Calculations on an O atom (in C3H7AlO; bonded to C and Al; accepting an H bond from O) of the adsorbed product of the step O-H* + O-AlMe(OiPr)* → (O)2Al(OiPr)* + CH4 (earlier: AlMe2(OiPr) monomer binds at O-H and loses Me as CH4) on amorphous SiO2 with 4.1 OH per nm² (coverage 0.69 per nm²) with PBEsol ΔSCF on r2SCAN+rVV10 geometries (remark: not checked against measurements; one small patch, and a learned potential made the glass; the surface is metastable, as it has a lower form; the product may have lower forms) yield an O 1s core-level shift with respect to O bound to C and Al in gaseous dimethylaluminum isopropoxide of 0.69 eV.
Calculations on an O atom (neighbours Ga at 1.92 Å (which has 4 O), Zn at 2.02 Å (4 O), Zn at 2.02 Å (4 O), Zn at 2.11 Å (4 O); 2.99 Å from the defect) at interstitial H (charge -1; as H on metal; nearest metals Zn at 1.6 Å, Zn at 1.7 Å, Ga at 2.3 Å, Zn at 2.9 Å and Zn at 3.0 Å) in amorphous mixed oxide of indium, gallium and zinc in the atomic proportions 1:3:6 with LAK ΔSCF on r2SCAN geometries (remark: not checked against measurements; a learned potential made the glass; usually not the lowest form at this charge; without the cell's charged background, about 0.2 eV higher per unit of positive charge) yield a XPS chemical shift ΔEb of the O 1s level relative to its mean in the defect-free film of 0.25 eV.
Calculations on the O atom (of those within 4 Å) whose 1s level changes most at an O vacancy holding one H (charge +1) in amorphous mixed oxide of indium, gallium and zinc in the atomic proportions 3:1:2 with LAK ΔSCF on r2SCAN geometries (remark: not checked against measurements; a learned potential made the glass; without the cell's charged background, about 0.2 eV higher per unit of positive charge; some sites aren't minima in HSE06; some sites include a lasting rearrangement of the glass) yield an O 1s BE shift vs. the defect-free film's O mean (average of 19 sites) of -0.03 eV, a lowest O 1s core-level shift among 19 sites, relative to the mean O 1s binding energy of the defect-free film of -0.86 eV and an O 1s chemical shift with respect to the average O 1s binding energy in the defect-free film, highest of 19 sites of 0.75 eV.
With PBEsol ΔSCF on HSE06 geometries, we obtain for an O atom (bonded to 2 Si at 1.61 to 1.62 Å with an angle of 156°; 3.7 Å from the defect's centre; 2.1 Å into the amorphous SiO2 from the interface) at a Si dangling bond (backed by three Si) (charge 0; spin moment 1 μB; 0.9 Å into the Si from the interface) in a stack of SiO2 on Si(001) under 1.5% biaxial tension (remark: atoms' shifts narrowly missed their lab check; one small model of the interface; the mean of any spin-split line) an EB(O 1s, with defect) − EB(O 1s, same atom without defect) of 0.00 eV.
Calculations on an O atom (neighbours Zn at 1.89 Å (which has 4 O), In at 2.14 Å (6 O), Zn at 2.20 Å (5 O), In at 2.21 Å (6 O)) in amorphous InGaZnO4 (defect-free, quenched sample 3) with LAK ΔSCF on r2SCAN geometries (remark: not checked against measurements; a learned potential made the glass) yield a XPS chemical shift ΔEb of the O 1s level relative to its mean in the defect-free film of -0.70 eV.
Calculations on an O atom (bonded to 2 Si at 1.60 to 1.67 Å with an angle of 139°; 3.3 Å from the defect's centre; 0.8 Å into the amorphous SiO2 from the Si/SiO2 interface at the channel's lower face) at a Si dangling bond (backed by three Si) (charge -1; 0.3 Å into the Si from the Si/SiO2 interface at the channel's lower face) in a stack of film of Al₂O₃ on SiO₂-covered Si(001) with PBEsol ΔSCF on HSE06 geometries (remark: atoms' shifts narrowly missed their lab check; one small model of the interface) yield an EB(O 1s, with defect) − EB(O 1s, same atom without defect) of -0.44 eV, an initial-state component of the O 1s CLS vs. the same atom in the defect-free cell of -0.42 eV and a contribution of final-state screening to the oxygen 1s XPS shift compared with the same atom without the defect of -0.02 eV.
Calculations on an O atom (bonded to H and C) of intact adsorbed acetylacetone (enol) on bare Si(100) in the p(2×2) buckled-dimer reconstruction (coverage 0.85 per nm²) with PBEsol ΔSCF on r2SCAN+rVV10 geometries (remark: not checked against measurements; at best metastable, as a reacted form is lower) yield a core-level O 1s binding-energy shift (relative to O bonded to H and C in gaseous Hacac) of -1.67 eV.
With r2SCAN ΔSCF on HSE06 geometries, we obtain for an O atom (bonded to 2 Si at 1.59 to 1.66 Å with an angle of 150°; 3.3 Å from the defect's centre; 1.0 Å into the amorphous SiO2 from the Si/SiO2 interface at the channel's upper face) at a Si dangling bond (backed by three Si) (charge -1; 0.3 Å into the Si from the Si/SiO2 interface at the channel's upper face) in a stack of HfO₂/SiO₂ doped with Al on (001)-oriented Si (remark: atoms' shifts narrowly missed their lab check; one small model of the interface) an EB(O 1s, with defect) − EB(O 1s, same atom without defect) of -0.52 eV.